Computed values

formula & case & functional & min. d(Ni–Ni), intracluster [Å] & shortest distance to a surface O atom [Å] & net atomic charge summed over the cluster, Bader method [e] & m$_{s}$ of the cluster (Hirshfeld, net) [μB] & cluster–substrate binding energy excluding the relaxation of the detached cluster (positive = bound) [eV] \\
\hline
Ni_5 cluster on hydroxylated α-Al$_{2}$O$_{3}$(0001) with 15.3 bridging OH groups per nm² & lowest-energy non-flat-lying structure & r2SCAN+rVV10 & 2.24 & 1.94 & -0.01 & 5.7 & 2.78 \\